{"compound": "BaMg5Pt2", "space_group": "Immm", "system": "(010) surface, 4.1 Å film", "method": "v2-sregTM", "vacuum work function [eV]": 3.19}
{"compound": "SrCuGe", "space_group": "P63/mmc", "system": "(11-20) surface, 8.3 Å film", "method": "PBEsol", "vacuum work function [eV]": 3.55}
{"compound": "Ag2CuAl2", "space_group": "R-3m", "system": "(10-11) surface, 7.4 Å film", "method": "HSE06", "vacuum work function [eV]": 4.11}
{"compound": "Y2CuO4", "space_group": "Cmce", "system": "(110) slab, t_film = 4.9 Å", "method": "HSE06", "vacuum work function [eV]": 4.10}
{"compound": "Sn5Te6", "space_group": "C2/m", "system": "(110) surface, 18.6 Å film", "method": "HSEsol", "vacuum work function [eV]": 4.85}
{"compound": "Mg5PdAg4", "space_group": "P4/mmm", "system": "(110) slab, t_film = 9.2 Å", "method": "HSE06", "vacuum work function [eV]": 4.03}
{"compound": "IrRhCoAl3", "space_group": "P4mm", "system": "(110) slab, t_film = 4.2 Å", "method": "PBEsol", "vacuum work function [eV]": 4.84}
{"compound": "Fe2PtPdNi2", "space_group": "P4/mmm", "system": "(110) slab, t_film = 5.6 Å", "method": "PBEsol", "vacuum work function [eV]": 4.98}
{"compound": "La2PdCuO6", "system": "film, in (11-20) orientation,, around 8 Å in thickness", "method": "PBEsol", "vacuum work function [eV]": 5.53}
{"compound": "IrSb", "space_group": "P6_3/mmc", "system": "(11-20) slab, t_film = 10.0 Å", "method": "r2SCAN+SOC", "vacuum work function [eV]": 4.97}
{"compound": "NbW2Mo3", "space_group": "Cmmm", "system": "(010) slab, t_film = 19.0 Å", "method": "HSE06", "vacuum work function [eV]": 3.72}
{"compound": "ZrMoGe", "space_group": "Pnma", "system": "(010) slab, t_film = 3.5 Å", "method": "TM", "vacuum work function [eV]": 3.86}
{"compound": "TiPd2", "system": "film, in (001) orientation,, thickness ~9 Å, Pt replacing the outermost Pd atoms", "method": "r2SCAN", "vacuum work function [eV]": 4.94}
{"compound": "NbAu4", "space_group": "I4/mmm", "system": "(001) surface, 10.2 Å film", "method": "OFR2", "vacuum work function [eV]": 4.99}
{"compound": "YScIr", "space_group": "P-62m", "system": "(10-10) slab, t_film = 12.2 Å", "method": "vdW-DF-C09", "vacuum work function [eV]": 2.28}
{"compound": "YSc2Cu", "space_group": "Cmcm", "system": "(110) slab, t_film = 4.2 Å", "method": "PBEsol", "vacuum work function [eV]": 3.11}
{"compound": "Ca3Mg2Al7", "system": "film, in (100) orientation,, film thickness ~14 Å, plane indexed on the ordered lattice", "method": "PBEsol", "remark": "doubtful: a label or description may not fit the structure that was computed", "vacuum work function [eV]": 3.44}
{"compound": "MoNi3", "space_group": "P6_3/mmc", "system": "(10-10) slab, t_film = 13.0 Å", "method": "LDA", "vacuum work function [eV]": 4.92}
{"compound": "Co3CuAl2", "space_group": "P3m1", "system": "(11-20) slab, t_film = 3.9 Å", "method": "r2SCAN", "remark": "doubtful", "vacuum work function [eV]": 4.42}
{"compound": "CaMg2Cu4", "system": "film, in (100) orientation,, about 13 Å thick, orientation given in the ordered crystal's axes, with lithium in place of the outermost copper", "method": "HSE06", "vacuum work function [eV]": 2.92}
{"compound": "Fe3Sn", "system": "(10-10) film, about 9 Å thick", "method": "r2SCAN", "vacuum work function [eV]": 4.56}
{"compound": "NbSn2S6", "system": "antimony substituting for tin in a sheet, 1-in-8 replacement", "method": "LDA", "vacuum work function [eV]": 6.36}
{"compound": "Ag4Sn", "space_group": "I4/m", "system": "(101) slab, t_film = 10.6 Å", "method": "r2SCAN", "remark": "doubtful", "vacuum work function [eV]": 4.09}
{"compound": "InSn5", "space_group": "Cmmm", "system": "(010) slab, t_film = 7.2 Å", "method": "r2SCAN", "vacuum work function [eV]": 4.12}
{"compound": "Sc4RhPd2Au", "space_group": "R-3m", "system": "(10-10) slab, t_film = 6.7 Å", "method": "HSE06", "vacuum work function [eV]": 3.28}
{"compound": "RhCo2Al3", "space_group": "P4/mmm", "system": "(110) surface, 6.1 Å film", "method": "HSE06", "remark": "doubtful", "vacuum work function [eV]": 4.70}
{"compound": "Pd2AgGa", "system": "film, in (110) orientation,, around 8 Å in thickness", "method": "HSE06", "remark": "doubtful", "vacuum work function [eV]": 4.56}
{"compound": "Pd4Cu5", "space_group": "I4/mmm", "system": "(110) surface, 11.3 Å film", "method": "r2SCAN", "vacuum work function [eV]": 4.78}
{"compound": "MgZr2Sn", "space_group": "I4/mmm", "system": "(100) surface, 4.3 Å film", "method": "r2SCAN+D3(BJ)-ATM+SOC", "vacuum work function [eV]": 3.77}
{"compound": "Hf2IrSi2", "space_group": "P4/mbm", "system": "(100) slab, t_film = 9.3 Å", "method": "optPBE-vdW", "vacuum work function [eV]": 4.17}
{"compound": "Cs2NaTiBr6", "space_group": "Fm-3m", "system": "(110) surface, 11.5 Å film", "method": "LDA", "vacuum work function [eV]": 4.09}
{"compound": "TiAu2Al", "system": "film, in (110) orientation,, thickness ~9 Å, Tl replacing the outermost Al atoms", "method": "LDA", "vacuum work function [eV]": 4.60}